Simulation summary

| Crystal | Space group | Case | Functional | Result |
|---|---|---|---|---|
| zirconium indium nitride (Zr3InN) | Pm-3m, No. 221 | uniaxially strained by -2% along [001] | r2SCAN | mass per unit volume 7.282 g/cm³; nearest-neighbor distance averaged over all atoms 2.430 Å; distance from nitrogen to the closest atom in its first coordination shell 2.209 Å; longest N–neighbour distance in the first coordination sphere 2.279 Å; average lateral strain 1.081 % |
| cesium gold zinc selenide (CsAuZnSe2) | Cmme, No. 67 | - | PBEsol | mh* (harmonic average over directions) 0.614 m0; VRH shear modulus G 9.69 GPa; Young's modulus (Voigt–Reuss–Hill average) 25.48 GPa; Poisson's ratio (Hill) 0.315; longitudinal sound velocity vl (polycrystalline) 2.336 km s⁻¹ |
| ordered Mg0.4Cd0.4Zn0.2O | Cm, No. 8 | - | PBEsol | CBM effective mass 0.19 m0 |
| NOCl | Pnma, No. 62 | under 1 GPa | HSE06+D3 | unit-cell edge length a 5.062 Å; unit cell dimension b 3.555 Å; unit-cell parameter c 11.81 Å; mass per unit volume 2.046 g/cm³; nearest-neighbor distance averaged over all atoms 1.552 Å; distance from oxygen to the closest atom in its first coordination shell 1.113 Å |